DFT results

PBEsol ΔSCF on HSE06 geometries run on HfO2 on Si(001) with an interfacial SiO2 layer, Si atom (bonded to 2 O at 1.63 to 1.64 Å and 2 Si at 2.32 to 2.37 Å; 4.1 Å from the defect's centre; 0.6 Å into the Si from the Si/SiO2 interface at the channel's upper face) at interstitial H (charge -1; 2.2 Å into the amorphous SiO2 from the Si/SiO2 interface at the channel's upper face) in a stack (remark: atoms' shifts narrowly missed their lab check; one small model of the interface; includes a wider rearrangement of the stack; the frozen core made Si's shifts 12% too large in test molecules) finished: Si 2p binding energy shift with respect to the same atom without the defect = 0.03 eV, initial-state term of ΔEB(Si 2p) relative to the same atom in the defect-free model = 0.04 eV, final-state relaxation contribution to the Si 2p BE shift vs. the same atom with no defect = -0.01 eV